Formula  Space group  Case  Theory  Remark  Result
ZrO$_{2}$ (zirconia)  -  (001) film, approx. thickness 8 Å, S instead of the outermost O  PBE+SOC  -  electron affinity 4.99 eV
CdSb (cadmium antimonide)  Pbca  (010) facet, 8.3-Å-thick slab  r2SCAN  -  ionization potential 4.67 eV
Hf$_{2}$Li$_{6}$O$_{7}$  C2/c  vanadium incorporated on the Hf sublattice, substituted fraction x = 1/4  PBE  -  net spin moment of the cell 0.999 μB
TaBiSe$_{4}$  Cm  sheet, number of layers: 1  PBE+D3(BJ)  -  formation energy -0.30 eV per atom
BiSbSeTe$_{2}$  -  Zn incorporated on the Sb sublattice in a sheet, 14.3% Zn substitution  HSE06  doubtful  electron affinity 5.58 eV
NbTiSi$_{4}$  Amm2  -  PBEsol  -  formation energy -0.59 eV per atom
SnTaSe$_{4}$  P2/m  -  PBE+D3(BJ)  -  volume 24.2 Å³ per atom
Nb$_{3}$TiC$_{4}$  Pm$\bar{3}$m  -  r2SCAN  -  density of states within about 0.4 eV of the Fermi level 0.331 states/eV per atom; energy of mixing from TiC and NbC in the Fm-3m structure -19.13 meV/atom
perovskite potassium magnesium fluoride  Pm$\bar{3}$m  -  LDA  -  computed band gap 7.07 eV
RuO$_{2}$ (ruthenium dioxide)  P4$_{2}$/mnm  neutral O monovacancy, Ru-rich limit, 24-atom supercell  PBEsol  -  formation energy 2.22 eV
MoGeSi  I4mm  (110) facet, 6.9-Å-thick slab  LDA  -  work function 4.61 eV
In$_{2}$Pt$_{3}$  P6$_{3}$/mmc  (0001) facet, 20.6-Å-thick slab  r2SCAN  doubtful  density of states within about 0.2 eV of the Fermi level 0.294 states/eV per atom